Calculated properties

According to DFT (r2SCAN), In₄Br₃Cl (No. 8) has a longitudinal acoustic velocity (polycrystalline average) of 2.252 km/s, an isotropic aggregate VS of 1.235 km/s and a Debye temperature from elastic wave velocities of 129.2 K.
According to MACE-MPA-0 (machine-learned potential), KVCl6 (F-43m) has a longitudinal acoustic velocity (polycrystalline average) of 2.147 km/s, an isotropic aggregate VS of 1.133 km/s and a Debye temperature from elastic wave velocities of 120.7 K.